H at an interstitial site in amorphous In-Ga-Zn oxide (In:Ga:Zn = 10:1:1 at. ratio), 177-atom cell, configuration 6 by HISS + transition-state theory with r2SCAN prefactors (remark: a learned potential made the glass; the activation energy is too high, to judge by measurements) -> E_a from an Arrhenius fit of the defect diffusivity over 100–400 °C, charge state +1 1.35 eV, log10 D_0 (cm²/s), q = +1, 100–400 °C -0.4